First-principles data

rev-vdW-DF2 run on an adlayer of NO on Co/Si-terminated CoSi(100), 1.17 nm² cell (remark: not checked against measurements; a forced packing, past saturation) finished: average adsorption energy per adsorbate at a coverage of 15.4 nm⁻² (negative if bound) = -1.22 eV
RPBE//rev-vdW-DF2 run on CH3* on Al-terminated θ-CuAl2(001), periodic surface cell of 1.46 square nanometres (remark: not checked against measurements; at best metastable in rev-vdW-DF2; may be far too high, as forms that rebuild the surface were set aside) finished: average adsorption energy per adsorbate at a coverage of 10.9 nm⁻² (negative if bound) = -1.19 eV